Q: What does r2SCAN on r2SCAN+rVV10 geometries give for intact adsorbed HBr on clean anatase TiO₂(101) surface (θ = 0.86 nm⁻²) (remark: at best metastable, as a reacted form is lower)?
A: The change in vacuum level on adsorption (after minus before) is -0.36 eV.

Task: estimate the r2SCAN on r2SCAN+rVV10 geometries result for reacted 2,2,6,6-tetramethyl-3,5-heptanedione (enol) (split into C11H19O2 (on Cu) and H (on O)) on bare, unpassivated (111) Cu₂O (θ = 0.81 nm⁻²) (remark: another termination may be more stable; the surface is metastable, as it has a lower form; includes a rearrangement of the slab; other products may be lower).
Answer: change in vacuum level on adsorption (after minus before) -1.14 eV

Task: estimate the r2SCAN on r2SCAN+rVV10 geometries result for reacted hexafluoroacetylacetone (enol) (turned into C5H3F6O2 (with H from the slab, on Si)) on Si(110), with one H on each top Si atom (coverage 0.80 per nm²) (remark: other products may be lower).
Answer: change in vacuum level on adsorption (after minus before) 0.47 eV

Task: estimate the r2SCAN on r2SCAN+rVV10 geometries result for intact adsorbed ZrCl4 on AlN(0001) with 0.75 F per top-layer Al atom (θ = 1.00 nm⁻²) (remark: the slab has an unscreened polarization field; a bond of the surface opens).
Answer: change in vacuum level on adsorption (after minus before) 0.56 eV

Task: estimate the r2SCAN on r2SCAN+rVV10 geometries result for the adsorbed product of the step WF5* → WF4* + F* (earlier: WF6 dissociates at its bond to F) on bare wurtzite ZnO(10-10) (coverage 0.75 per nm²) (remark: the product may have lower forms).
Answer: change in vacuum level on adsorption (after minus before) 0.79 eV

Task: estimate the r2SCAN on r2SCAN+rVV10 geometries result for reacted acetylacetone (enol) (split into C5H7O2 (with no bond to the surface) and H (on N)) on GaN(101̄0) fully covered with Ga-NH₂ and N-H groups (one NH₂ per top Ga, one H per top N) (θ = 1.01 nm⁻²) (remark: other products may be lower).
Answer: change in vacuum level on adsorption (after minus before) -0.07 eV